* PtTi [#198]: DFT (PBEsol) C11 202.5 GPa, C12 190.3 GPa, C44 -1.85 GPa
* CaTl2Se2O8 [#166]: DFT (PBEsol) (remark: doubtful: the cell is unstable against strain in DFT) C11 51.25 GPa, C12 46.12 GPa, C13 20.80 GPa, C33 45.48 GPa, C44 7.87 GPa
* ordered BaGa0.5Al0.5 [#160]: PET-OMat-S (machine-learned potential) C11 44.38 GPa, C12 7.54 GPa, C13 -0.66 GPa, C33 -0.45 GPa, C44 0.06 GPa
* Na2LiSbSe4 [#82]: PET-OMat-S (machine-learned potential) C11 37.85 GPa, C12 13.94 GPa, C13 17.10 GPa, C33 13.41 GPa, C44 8.64 GPa
* Sr2Pt4AgP3 [#115]: PET-MAD-S 1.6 (machine-learned potential) C11 125.1 GPa, C12 97.27 GPa, C13 104.1 GPa, C33 151.4 GPa, C44 -36.27 GPa
* NiRu [#221]: r2SCAN meta-GGA (remark: doubtful: the cell is unstable against strain in DFT) C11 252.0 GPa, C12 291.8 GPa, C44 205.3 GPa
* NbMnNiAl [#216], using the NbMnIrAl cell parameters: HSE06 hybrid DFT (remark: doubtful: the run may have ended in a false, metastable or unconverged electronic or spin state) C11 -250.0 GPa, C12 -284.6 GPa
* sodium perrhenate [#141]: MACE-MPA-0 (machine-learned potential) C11 38.64 GPa, C12 8.52 GPa, C13 28.91 GPa, C33 44.60 GPa, C44 -22.66 GPa